First-principles data

According to r2SCAN+rVV10, an inhibitor layer of pyridine (bound by pyridine → C5H4N* + ½ H2) on bare Mo(110) (1.54 nm² cell, 0.7 molecules per nm²) has a work function of 4.41 eV. According to r2SCAN+rVV10, pseudomorphic Cu on monolayer h-BN (1 monolayer) has a work function of 4.81 eV, a shortest distance from the first layer to substrate N of 3.19 Å, a Bader charge per atom of the first layer of 0.00 e, a magnitude of the top layer's Hirshfeld spin moment per atom of 0.00 μB and a top layer's d-band centre relative to the Fermi level of -1.97 eV. At the PBEsol on rescaled r2SCAN geometries level, a free-standing 1.18 nm thick (001) film of niobium arsenide (I41md) (8 atomic layers, unlike faces with the top one Nb-terminated, with 8.3 O atoms/nm² adsorbed in an ordered layer on the top face) (remark: this method missed its lab check on elements' work functions) shows a work function (mean of the top and bottom faces) of 5.19 eV. At the r2SCAN+rVV10 level, one Pt atom on free-standing graphene with a six-atom hole (one ring) whose 6 rim atoms each carry one F (where it lands, in a periodic sheet of 72 atoms) shows a work function (on the atom's side) of 4.17 eV. According to DFT-r2SCAN, a free-standing 0.64 nm thick (001) film of titanium disilicide (Fddd) (with a the shortest axis and c the longest, 3 atomic layers, with 5.1 H atoms/nm² adsorbed in an ordered layer on the top face) (remark: this method missed its lab check on elements' work functions) has a work function (mean of the top and bottom faces) of 3.98 eV. At the rev-vdW-DF2 level, I/CoSi2(110) adlayer system with atomic I on the mixed Co/Si termination (1.21 nm² cell) shows a work function (3.3 per nm²) of 4.82 eV, a mean Bader charge per adsorbate (3.3 per nm²) of -0.28 e, a work function (4.1 per nm²) of 4.78 eV, a mean Bader charge per adsorbate (4.1 per nm²) of -0.28 e, a work function (4.9 per nm²) of 4.94 eV and a mean Bader charge per adsorbate (4.9 per nm²) of -0.26 e. At the rev-vdW-DF2 level, CHC(ads) on Ru(0001) (1.02 nm² cell) shows a work function (4.9 per nm²) of 4.34 eV, a mean Bader charge per adsorbate (4.9 per nm²) of -0.70 e, a work function (5.9 per nm²) of 4.15 eV, a mean Bader charge per adsorbate (5.9 per nm²) of -0.67 e, a work function (6.9 per nm²) of 4.04 eV and a mean Bader charge per adsorbate (6.9 per nm²) of -0.64 e. At the rev-vdW-DF2 level, the NH* adlayer on β-Mo2N(001) (Mo/N termination) (1.08 nm² cell) (remark: at best metastable in rev-vdW-DF2) shows a work function (14.8 per nm²) of 4.08 eV and a mean Bader charge per adsorbate (14.8 per nm²) of -0.73 e. According to r2SCAN+rVV10, pseudomorphic Zn on Cu(100) (3 monolayers) has a work function of 4.54 eV, a shortest distance from the first layer to substrate Cu of 2.58 Å, a Bader charge per atom of the first layer of 0.07 e and a magnitude of the top layer's Hirshfeld spin moment per atom of 0.00 μB. At the rev-vdW-DF2 level, an adlayer of SiH3 on Ni/Si-terminated NiSi(010) (axes b < a < c) (1.16 nm² cell) (remark: the surface itself rearranges; at best metastable in rev-vdW-DF2) shows a work function (8.7 per nm²) of 4.63 eV and a mean Bader charge per adsorbate (8.7 per nm²) of -0.09 e. At the RPBE on rescaled r2SCAN geometries level, a free-standing 0.43 nm diameter [2-1-10] nanowire of tantalum nitride (P-6m2) (4 atoms per repeat, as Ta2N2) (remark: this method missed its lab check on elements' work functions) shows a work function of 4.09 eV. At the rev-vdW-DF2 level, an adlayer of TiCp on N/Ti-terminated TiN(100) (1.07 nm² cell) shows a work function (0.9 per nm²) of 3.54 eV, a mean Bader charge per adsorbate (0.9 per nm²) of 0.44 e, a work function (2.8 per nm²) of 3.56 eV, a work function (3.7 per nm²) of 3.44 eV, a mean Bader charge per adsorbate (3.7 per nm²) of 0.29 e and a work function (4.7 per nm²) of 3.68 eV. At the RPBE on rescaled r2SCAN geometries level, a free-standing 0.75 nm thick (100) film of RuAl (Pm-3m) (5 atomic layers, both faces Al-terminated, with 5.6 Cl atoms/nm² adsorbed in an ordered layer on the top face) (remark: this method missed its lab check on elements' work functions) shows a work function (mean of the top and bottom faces) of 4.54 eV. According to rev-vdW-DF2, CH2CHCH2(ads) on Pt(111) (1.29 nm² cell) has a work function (3.1 per nm²) of 4.28 eV, a mean Bader charge per adsorbate (3.1 per nm²) of -0.04 e, a work function (3.9 per nm²) of 4.20 eV, a mean Bader charge per adsorbate (3.9 per nm²) of -0.08 e, a work function (4.7 per nm²) of 4.01 eV and a mean Bader charge per adsorbate (4.7 per nm²) of -0.09 e. At the r2SCAN+rVV10 level, a full inhibitor layer of aniline (bound by aniline → C6H6N* + H*) on clean RuO2(110) surface (1.18 nm² cell, 1.7 molecules per nm²) (remark: another form of the layer is likelier) shows a work function of 4.57 eV. According to r2SCAN+rVV10, single-atom Ir on a free-standing graphene monolayer with a C divacancy (where it lands, in a periodic sheet of 70 atoms) has a work function (on the atom's side) of 4.47 eV. According to r2SCAN+rVV10, coherently strained Re on V(110) (3 monolayers) (remark: the slab's magnetism may be an artefact) has a work function of 5.36 eV, a shortest distance from the first layer to substrate V of 2.59 Å, a Bader charge per atom of the first layer of -0.42 e, a magnitude of the top layer's Hirshfeld spin moment per atom of 0.00 μB and a top layer's d-band centre relative to the Fermi level of -1.04 eV. According to DFT-r2SCAN, a free-standing 1.07 nm thick (111) film of nickel monoaluminide (Pm-3m) (13 atomic layers, both faces Al-terminated) (remark: this method missed its lab check on elements' work functions) has a work function of 4.20 eV. According to r2SCAN+rVV10, a coherently strained Rh film on bare TiN(100) (2 monolayers) has a work function of 4.44 eV, a shortest distance from the first layer to substrate N of 2.06 Å, a Bader charge per atom of the first layer of -0.15 e, a magnitude of the top layer's Hirshfeld spin moment per atom of 1.53 μB and a top layer's d-band centre relative to the Fermi level of -1.90 eV. At the rev-vdW-DF2//r2SCAN+rVV10 level, the bare nickel (111) facet (0.62 nm² cell) shows a work function of 5.35 eV. At the RPBE on rescaled r2SCAN geometries level, a free-standing 1.18 nm thick (111) film of scandium trialuminide (Pm-3m) (5 atomic layers, with 3.5 O atoms/nm² adsorbed in an ordered layer on the top face) (remark: this method missed its lab check on elements' work functions) shows a work function (mean of the top and bottom faces) of 4.14 eV. According to RPBE on rescaled r2SCAN geometries, a free-standing 1.34 nm diameter [110] nanowire of nickel disilicide (Fm-3m) (41 atoms per repeat, as Ni14Si27) (remark: this method missed its lab check on elements' work functions) has a work function of 4.53 eV. According to r2SCAN+rVV10, coherently strained Ag on Nb(110) (2 monolayers) has a work function of 4.12 eV, a shortest distance from the first layer to substrate Nb of 2.87 Å, a Bader charge per atom of the first layer of -0.26 e, a magnitude of the top layer's Hirshfeld spin moment per atom of 0.00 μB and a top layer's d-band centre relative to the Fermi level of -4.40 eV. At the r2SCAN+rVV10 level, coherently strained Ru on Ta(110) (2 monolayers) shows a work function of 4.80 eV, a shortest distance from the first layer to substrate Ta of 2.64 Å, a Bader charge per atom of the first layer of -0.38 e, a magnitude of the top layer's Hirshfeld spin moment per atom of 0.97 μB and a top layer's d-band centre relative to the Fermi level of -1.23 eV. At the r2SCAN+rVV10 level, pseudomorphic Al on Ta(110) (3 monolayers) shows a work function of 4.22 eV, a shortest distance from the first layer to substrate Ta of 2.75 Å, a Bader charge per atom of the first layer of -0.03 e and a magnitude of the top layer's Hirshfeld spin moment per atom of 0.00 μB. According to RPBE//r2SCAN+rVV10, bare Cu(110) following oxygen adsorption, 22.3 × 10¹⁴ cm⁻² O added (0.72 nm² cell) (remark: a rebuilt layer, which a real surface needn't reach; r2SCAN+rVV10 missed its lab check on level shifts; r2SCAN+rVV10's magnetism here may be an artefact) has a work function of 5.07 eV and a change in work function from the unmodified surface of 0.77 eV. According to rev-vdW-DF2, tetragonal MoSi2(112) slab with Si termination and a NH2 adsorbate layer (1.24 nm² cell) (remark: the surface itself rearranges) has a work function (9.7 per nm²) of 2.99 eV, a mean Bader charge per adsorbate (9.7 per nm²) of -0.77 e, a work function (12.9 per nm²) of 2.57 eV, a mean Bader charge per adsorbate (12.9 per nm²) of -0.77 e, a work function (13.7 per nm²) of 2.81 eV and a mean Bader charge per adsorbate (13.7 per nm²) of -0.77 e. At the r2SCAN+rVV10 level, one Li atom on substrate-free graphene with a V6 hole (one C6 ring removed) and one F attached to each of its 6 rim atoms (where it lands, in a periodic sheet of 72 atoms) shows a work function (on the atom's side) of 3.62 eV. At the DFT-r2SCAN level, a free-standing 0.65 nm thick (11-20) film of molybdenum phosphide (P-6m2) (4 atomic layers) (remark: this method missed its lab check on elements' work functions) shows a work function of 4.60 eV. According to rev-vdW-DF2, an adlayer of PF3 on Si-terminated Mo5Si3(110) (1.01 nm² cell) (remark: at best metastable in rev-vdW-DF2) has a work function (5.0 per nm²) of 5.51 eV and a mean Bader charge per adsorbate (5.0 per nm²) of -0.22 e. According to r2SCAN+rVV10, pseudomorphic V on Au(100) (1 monolayer) has a work function of 4.08 eV, a shortest distance from the first layer to substrate Au of 2.71 Å, a Bader charge per atom of the first layer of 0.73 e, a magnitude of the top layer's Hirshfeld spin moment per atom of 3.08 μB and a top layer's d-band centre relative to the Fermi level of 0.60 eV. At the rev-vdW-DF2 level, CH(ads) on RhAl(110), mixed Al–Rh termination (1.01 nm² cell) shows a work function (7.9 per nm²) of 4.37 eV, a mean Bader charge per adsorbate (7.9 per nm²) of -0.97 e, a work function (9.9 per nm²) of 4.33 eV and a mean Bader charge per adsorbate (9.9 per nm²) of -0.89 e.